DFT results

rhombohedral Tl$_3$Pu$_3$SnS$_8$ (#166) by HSE06 → calculated E$_g$ 0.4 eV